Computed values

* amorphous indium-gallium oxide (1:5 In:Ga), O atom (bonded to 3 Ga; 2.86 Å from the defect) at an O vacancy (charge +2; the missing O was bonded to 3 Ga; nearest metals Ga at 1.8 Å, Ga at 1.9 Å, Ga at 3.3 Å, Ga at 3.5 Å and Ga at 3.6 Å): DFT-r2SCAN (remark: such values missed their lab check; a learned potential made the glass; includes a lasting rearrangement of the glass) ¹⁷O quadrupolar coupling constant C_Q 5.86 MHz, asymmetry parameter η of the electric field gradient tensor 0.66
* amorphous gallium-zinc oxide (1:1 Ga:Zn), O atom (of a hydroxyl; neighbours Zn at 1.96 Å (which has 3 O), Zn at 2.13 Å (4 O), Zn at 2.25 Å (4 O); H at 0.984 Å; 0.98 Å from the defect) at an O vacancy holding two H (charge +2; as one H on metal and a hydroxyl; the missing O was bonded to 1 Ga and 2 Zn; nearest metals Ga at 1.7 Å, Zn at 2.1 Å, Zn at 2.1 Å, Zn at 2.9 Å and Zn at 3.8 Å): DFT-r2SCAN (remark: such values missed their lab check; a learned potential made the glass) ¹⁷O quadrupolar coupling constant C_Q -4.73 MHz, asymmetry parameter η of the electric field gradient tensor 0.50
* amorphous indium gallium zinc oxide with an atomic ratio of In:Ga:Zn = 2:1:1, O atom (bonded to 3 In; 2.97 Å from the defect) at an O vacancy (charge +2; the missing O was bonded to 2 In, 1 Ga and 1 Zn; nearest metals In at 2.1 Å, Ga at 2.4 Å, In at 2.7 Å, Zn at 2.7 Å and In at 3.5 Å): HSE06 on r2SCAN geometries (remark: such values missed their lab check; a learned potential made the glass) ¹⁷O quadrupolar coupling constant C_Q 5.22 MHz
* amorphous indium gallium zinc oxide with an atomic ratio of In:Ga:Zn = 1:2:1, O atom (of a hydroxyl; neighbours Ga at 1.87 Å (which has 4 O), Zn at 2.28 Å (3 O), In at 2.41 Å (6 O); H at 0.973 Å; 0.97 Å from the defect) at interstitial H (charge -1; as a hydroxyl; nearest metals Zn at 2.2 Å, Ga at 2.2 Å, In at 2.7 Å, Zn at 2.8 Å and Ga at 3.1 Å): DFT-r2SCAN (remark: such values missed their lab check; a learned potential made the glass; metals trap two of the electrons, and in HSE06 such forms are almost never as stable as charge +1; the sign means little, as η is near 1) ¹⁷O quadrupolar coupling constant C_Q 6.06 MHz, asymmetry parameter η of the electric field gradient tensor 0.84
* amorphous indium-gallium oxide (1:2 In:Ga), O atom (neighbours Ga at 2.02 Å (which has 5 O), Ga at 2.04 Å (5 O), In at 2.17 Å (5 O), In at 2.24 Å (5 O); 2.66 Å from the defect) at an O vacancy holding one H (charge -1; as H on metal; the missing O was bonded to 3 In and 1 Ga; nearest metals Ga at 1.8 Å, In at 2.2 Å, In at 2.4 Å, In at 2.7 Å and Ga at 2.8 Å): DFT-r2SCAN (remark: such values missed their lab check; a learned potential made the glass; metals trap two of the electrons, and in HSE06 such forms are almost never as stable as charge +1; includes a lasting rearrangement of the glass) ¹⁷O quadrupolar coupling constant C_Q -1.94 MHz, asymmetry parameter η of the electric field gradient tensor 0.79
* amorphous In-Ga-Zn oxide (In:Ga:Zn = 1:3:6), O atom (bonded to 1 In, 2 Ga and 1 Zn; 2.73 Å from the defect) at an O vacancy (charge +2; the missing O was bonded to 1 Ga and 3 Zn; nearest metals Zn at 1.7 Å, Ga at 2.3 Å, Ga at 2.6 Å, Zn at 2.8 Å and Zn at 2.8 Å): DFT-r2SCAN (remark: such values missed their lab check; a learned potential made the glass; includes a lasting rearrangement of the glass) ¹⁷O quadrupolar coupling constant C_Q 2.16 MHz, asymmetry parameter η of the electric field gradient tensor 0.61
* amorphous indium gallium zinc oxide with an atomic ratio of In:Ga:Zn = 1:1:4, O atom (bonded to 2 In and 2 Zn; 3.31 Å from the defect) at an O vacancy (charge +2; the missing O was bonded to 2 In and 2 Zn; nearest metals Zn at 2.2 Å, Zn at 2.2 Å, Ga at 2.7 Å, In at 2.8 Å and In at 2.9 Å): HSE06 on r2SCAN geometries (remark: such values missed their lab check; a learned potential made the glass) ¹⁷O quadrupolar coupling constant C_Q 2.26 MHz
* amorphous indium-zinc oxide (5:1 In:Zn), O atom (bonded to 1 In and 3 Zn; 3.70 Å from the defect) at interstitial H (charge -1; as a hydroxyl; nearest metals Zn at 2.5 Å, In at 2.6 Å, In at 2.6 Å, In at 2.7 Å and In at 3.1 Å): DFT-r2SCAN (remark: such values missed their lab check; a learned potential made the glass; it may ionize in a larger cell; metals trap two of the electrons, and in HSE06 such forms are almost never as stable as charge +1; includes a lasting rearrangement of the glass) ¹⁷O quadrupolar coupling constant C_Q -1.45 MHz, asymmetry parameter η of the electric field gradient tensor 0.55
* amorphous indium gallium zinc oxide with an atomic ratio of In:Ga:Zn = 5:1:3, O atom (bonded to 2 In and 1 Ga; 2.98 Å from the defect) at an O vacancy holding one H (charge +1; as H on metal; the missing O was bonded to 3 In and 1 Zn; nearest metals Zn at 1.9 Å, In at 2.1 Å, In at 2.2 Å, In at 2.8 Å and Zn at 3.0 Å): HSE06 on r2SCAN geometries (remark: such values missed their lab check; a learned potential made the glass) ¹⁷O quadrupolar coupling constant C_Q 6.31 MHz
* amorphous In-Ga-Zn oxide (In:Ga:Zn = 3:2:1), O atom (bonded to 3 In and 1 Ga at 2.05 to 2.20 Å), defect-free, quenched sample 7: r2SCAN with semicore states (remark: such values missed their lab check; a learned potential made the glass) ¹⁷O quadrupolar coupling constant C_Q -1.97 MHz
* amorphous indium-zinc oxide (1:5 In:Zn), O atom (bonded to 3 In and 1 Zn; to 2 In and 2 Zn without the defect; 2.19 Å from the defect) at interstitial H (charge -1; as a hydroxyl; nearest metals Zn at 2.4 Å, Zn at 2.4 Å, Zn at 2.6 Å, Zn at 2.8 Å and In at 2.9 Å): DFT-r2SCAN (remark: such values missed their lab check; a learned potential made the glass; it may ionize in a larger cell; metals trap two of the electrons, and in HSE06 such forms are almost never as stable as charge +1) ¹⁷O quadrupolar coupling constant C_Q 2.19 MHz, asymmetry parameter η of the electric field gradient tensor 0.82
* amorphous indium gallium zinc oxide with an atomic ratio of In:Ga:Zn = 3:1:2, O atom (bonded to 4 In; 2.63 Å from the defect) at an O vacancy (charge 0; the missing O was bonded to 3 In and 1 Ga; nearest metals In at 1.9 Å, In at 2.1 Å, In at 2.3 Å, Ga at 2.9 Å and Zn at 3.3 Å): HSE06 on r2SCAN geometries (remark: such values missed their lab check; a learned potential made the glass) ¹⁷O quadrupolar coupling constant C_Q 4.99 MHz
* amorphous indium gallium zinc oxide with an atomic ratio of In:Ga:Zn = 3:1:1, O atom (bonded to 2 In, 1 Ga and 1 Zn at 1.97 to 2.21 Å), melt-quench model no. 8, without defects: r2SCAN with semicore states (remark: such values missed their lab check; a learned potential made the glass) ¹⁷O quadrupolar coupling constant C_Q -2.34 MHz
* amorphous In-Ga oxide (In:Ga = 3:1), O atom (of a hydroxyl; neighbours Ga at 1.95 Å (which has 6 O), In at 2.18 Å (6 O); H at 0.984 Å; 0.98 Å from the defect) at two interstitial H from a split H2 (charge 0; as one H on metal and a hydroxyl; the metals nearest to either H are In at 1.9 Å, In at 2.4 Å, Ga at 2.4 Å, In at 2.5 Å and In at 2.9 Å): HSE06 on r2SCAN geometries (remark: such values missed their lab check; a learned potential made the glass) ¹⁷O quadrupolar coupling constant C_Q 6.33 MHz, asymmetry parameter η of the electric field gradient tensor 0.67
* amorphous gallium-zinc oxide (1:2 Ga:Zn), O atom (bonded to 1 Ga and 3 Zn; to 1 Ga and 2 Zn without the defect; 3.34 Å from the defect) at interstitial H (charge +1; as a hydroxyl; nearest metals Zn at 2.3 Å, Zn at 2.4 Å, Ga at 2.6 Å, Zn at 2.7 Å and Zn at 3.1 Å): DFT-r2SCAN (remark: such values missed their lab check; a learned potential made the glass; includes a lasting rearrangement of the glass) ¹⁷O quadrupolar coupling constant C_Q 4.15 MHz, asymmetry parameter η of the electric field gradient tensor 0.77
* amorphous indium gallium zinc oxide with an atomic ratio of In:Ga:Zn = 10:1:1, O atom (bonded to 2 In and 1 Ga at 1.86 to 2.12 Å), melt-quench model no. 7, without defects: r2SCAN with semicore states (remark: such values missed their lab check; a learned potential made the glass) ¹⁷O quadrupolar coupling constant C_Q 6.04 MHz